Calculated properties

Within r²SCAN, Cu8Ru [I4/mmm, tetragonal] is found to have a lattice constant a of 7.651 Å, a lattice constant c of 3.616 Å, a density of 9.561 g/cm³, a mean distance to the nearest neighbour of 2.521 Å, a shortest distance from Ru to its first shell of neighbours of 2.568 Å and a longest distance from Ru to its first shell of neighbours of 2.574 Å.
Li2Sc3Zn [P4/mmm, tetragonal] was studied in PBEsol, where its lowest optical phonon at the zone centre (negative if imaginary) equals 91.26 cm⁻¹.
Sr3Ca3Ag4Zn2 [C2/m] was studied in r²SCAN, where its volume equals 27 Å³/atom.
GaB4As3PSb [P1] was studied in HSE06 (remark: doubtful: it includes the strain energy of another functional's geometry), where its energy of mixing from GaB4P4Sb and GaB4As4Sb in the I-4 structure equals 2.036 meV/atom.